DFT results

When Ca2YScTe4 (P2/m, No. 10) is calculated with r2SCAN+rVV10, the reflectance at a wavelength of 450 nm is 22 %, the reflectance at a wavelength of 550 nm is 14 %, the reflectance at a wavelength of 633 nm is 12 % and the reflectance at a wavelength of 650 nm is 12 %.
We ran DFT (r2SCAN) on LaIr3Sn2 (P6/mmm, No. 191) and found that its reflectance at a wavelength of 450 nm is 43 %, its reflectance at a wavelength of 550 nm is 56 %, its reflectance at a wavelength of 633 nm is 61 % and its reflectance at a wavelength of 650 nm is 62 %.
When IrPdSn2 (Pmc21) is calculated with DFT (r2SCAN), the reflectance at a wavelength of 450 nm is 48 %, the reflectance at a wavelength of 550 nm is 51 %, the reflectance at a wavelength of 633 nm is 57 % and the reflectance at a wavelength of 650 nm is 57 %.
When V5Mo3 (P4/mmm, No. 123) is calculated with DFT (r2SCAN), the reflectance at a wavelength of 450 nm is 57 %, the reflectance at a wavelength of 550 nm is 60 %, the reflectance at a wavelength of 633 nm is 60 % and the reflectance at a wavelength of 650 nm is 61 %.
When Mg2NiSi2 (C2/m, No. 12) is calculated with DFT (r2SCAN), the reflectance at a wavelength of 450 nm is 53 %, the reflectance at a wavelength of 550 nm is 44 %, the reflectance at a wavelength of 633 nm is 45 % and the reflectance at a wavelength of 650 nm is 46 %.
We ran DFT (r2SCAN) on Ba3Ag2In9 (Immm) and found that its reflectance at a wavelength of 450 nm is 62 %, its reflectance at a wavelength of 550 nm is 63 %, its reflectance at a wavelength of 633 nm is 62 % and its reflectance at a wavelength of 650 nm is 62 %.
When Ta8W2Ru (C2/m) is calculated with DFT (r2SCAN), the reflectance at a wavelength of 450 nm is 55 %, the reflectance at a wavelength of 550 nm is 59 %, the reflectance at a wavelength of 633 nm is 60 % and the reflectance at a wavelength of 650 nm is 60 %.
We ran DFT (r2SCAN) on NaRu2P2 (I4/mmm, No. 139) and found that its reflectance at a wavelength of 450 nm is 40 %, its reflectance at a wavelength of 550 nm is 45 %, its reflectance at a wavelength of 633 nm is 41 % and its reflectance at a wavelength of 650 nm is 41 %.
When SrAgZnGe2 (I-4m2, No. 119) is calculated with DFT (r2SCAN), the reflectance at a wavelength of 450 nm is 51 %, the reflectance at a wavelength of 550 nm is 46 %, the reflectance at a wavelength of 633 nm is 44 % and the reflectance at a wavelength of 650 nm is 43 %.
We ran DFT (r2SCAN) on Sr3Pd4Sn2As2 (P-3m1, No. 164) and found that its reflectance at a wavelength of 450 nm is 41 %, its reflectance at a wavelength of 550 nm is 39 %, its reflectance at a wavelength of 633 nm is 55 % and its reflectance at a wavelength of 650 nm is 56 %.
When Al2C (P-3m1) is calculated with DFT (r2SCAN), the reflectance at a wavelength of 450 nm is 43 %, the reflectance at a wavelength of 550 nm is 41 %, the reflectance at a wavelength of 633 nm is 40 % and the reflectance at a wavelength of 650 nm is 40 %.
When Au4GaSn (Cmc21, No. 36) is calculated with DFT (r2SCAN), the reflectance at a wavelength of 450 nm is 74 %, the reflectance at a wavelength of 550 nm is 78 %, the reflectance at a wavelength of 633 nm is 79 % and the reflectance at a wavelength of 650 nm is 80 %.
When CaPtZnGa2 (Imm2, No. 44) is calculated with DFT (r2SCAN), the reflectance at a wavelength of 450 nm is 61 %, the reflectance at a wavelength of 550 nm is 70 %, the reflectance at a wavelength of 633 nm is 68 % and the reflectance at a wavelength of 650 nm is 68 %.
When MgNi (P63/mmc, No. 194) is calculated with DFT (r2SCAN), the reflectance at a wavelength of 450 nm is 43 %, the reflectance at a wavelength of 550 nm is 59 %, the reflectance at a wavelength of 633 nm is 68 % and the reflectance at a wavelength of 650 nm is 69 %.
When Ta10Ge7 (P-31m) is calculated with DFT (r2SCAN), the reflectance at a wavelength of 450 nm is 48 %, the reflectance at a wavelength of 550 nm is 53 %, the reflectance at a wavelength of 633 nm is 57 % and the reflectance at a wavelength of 650 nm is 57 %.
When V5WMo4 (P4/mmm) is calculated with DFT (r2SCAN), the reflectance at a wavelength of 450 nm is 56 %, the reflectance at a wavelength of 550 nm is 59 %, the reflectance at a wavelength of 633 nm is 59 % and the reflectance at a wavelength of 650 nm is 59 %.
When Nb2VW3Mo6 (Immm, No. 71) is calculated with DFT (r2SCAN), the reflectance at a wavelength of 450 nm is 59 %, the reflectance at a wavelength of 550 nm is 58 %, the reflectance at a wavelength of 633 nm is 61 % and the reflectance at a wavelength of 650 nm is 61 %.
We ran DFT (r2SCAN) on Sc4NiPd3 (P4/mmm, No. 123) and found that its reflectance at a wavelength of 450 nm is 26 %, its reflectance at a wavelength of 550 nm is 40 %, its reflectance at a wavelength of 633 nm is 51 % and its reflectance at a wavelength of 650 nm is 53 %.
When SrMg4Ni (Pmma, No. 51) is calculated with DFT (r2SCAN), the reflectance at a wavelength of 450 nm is 71 %, the reflectance at a wavelength of 550 nm is 70 %, the reflectance at a wavelength of 633 nm is 65 % and the reflectance at a wavelength of 650 nm is 64 %.
When HfPd14In (P4/mmm) is calculated with DFT (r2SCAN), the reflectance at a wavelength of 450 nm is 57 %, the reflectance at a wavelength of 550 nm is 59 %, the reflectance at a wavelength of 633 nm is 63 % and the reflectance at a wavelength of 650 nm is 63 %.
We ran DFT (r2SCAN) on MgPdAl (Pbcm, No. 57) and found that its reflectance at a wavelength of 450 nm is 58 %, its reflectance at a wavelength of 550 nm is 61 %, its reflectance at a wavelength of 633 nm is 65 % and its reflectance at a wavelength of 650 nm is 66 %.
We ran DFT (r2SCAN) on tetragonal WSi2 and found that its reflectance at a wavelength of 450 nm is 52 %, its reflectance at a wavelength of 550 nm is 46 %, its reflectance at a wavelength of 633 nm is 44 % and its reflectance at a wavelength of 650 nm is 44 %.
When Ca3Ga2Si4 (C2/m, No. 12) is calculated with DFT (r2SCAN), the reflectance at a wavelength of 450 nm is 44 %, the reflectance at a wavelength of 550 nm is 28 %, the reflectance at a wavelength of 633 nm is 32 % and the reflectance at a wavelength of 650 nm is 34 %.
When Ca2Ir4ZnP3 (P-4m2, No. 115) is calculated with DFT (r2SCAN), the reflectance at a wavelength of 450 nm is 48 %, the reflectance at a wavelength of 550 nm is 54 %, the reflectance at a wavelength of 633 nm is 54 % and the reflectance at a wavelength of 650 nm is 54 %.
We ran DFT (r2SCAN) on Ba3Ag2In4 (C2/m, No. 12) and found that its reflectance at a wavelength of 450 nm is 43 %, its reflectance at a wavelength of 550 nm is 55 %, its reflectance at a wavelength of 633 nm is 59 % and its reflectance at a wavelength of 650 nm is 58 %.
When Sc12Ni5In (Immm, No. 71) is calculated with DFT (r2SCAN), the reflectance at a wavelength of 450 nm is 47 %, the reflectance at a wavelength of 550 nm is 53 %, the reflectance at a wavelength of 633 nm is 55 % and the reflectance at a wavelength of 650 nm is 56 %.
When CaMn2Ge2 (I4/mmm, No. 139) is calculated with DFT (r2SCAN), the reflectance at a wavelength of 450 nm is 43 %, the reflectance at a wavelength of 550 nm is 55 %, the reflectance at a wavelength of 633 nm is 47 % and the reflectance at a wavelength of 650 nm is 46 %.
We ran DFT (r2SCAN) on TmZn12 (I4/mmm) and found that its reflectance at a wavelength of 450 nm is 72 %, its reflectance at a wavelength of 550 nm is 66 %, its reflectance at a wavelength of 633 nm is 61 % and its reflectance at a wavelength of 650 nm is 60 %.
When Hf2TaCo2 (Immm) is calculated with DFT (r2SCAN), the reflectance at a wavelength of 450 nm is 56 %, the reflectance at a wavelength of 550 nm is 60 %, the reflectance at a wavelength of 633 nm is 59 % and the reflectance at a wavelength of 650 nm is 60 %.
When Nb6IrPt (Pm-3, No. 200) is calculated with DFT (r2SCAN), the reflectance at a wavelength of 450 nm is 67 %, the reflectance at a wavelength of 550 nm is 66 %, the reflectance at a wavelength of 633 nm is 67 % and the reflectance at a wavelength of 650 nm is 67 %.
When LaRh2Ge (Cmcm) is calculated with DFT (r2SCAN), the reflectance at a wavelength of 450 nm is 51 %, the reflectance at a wavelength of 550 nm is 52 %, the reflectance at a wavelength of 633 nm is 52 % and the reflectance at a wavelength of 650 nm is 53 %.
We ran DFT (r2SCAN) on Ag5In2 (Cccm, No. 66) and found that its reflectance at a wavelength of 450 nm is 77 %, its reflectance at a wavelength of 550 nm is 74 %, its reflectance at a wavelength of 633 nm is 78 % and its reflectance at a wavelength of 650 nm is 79 %.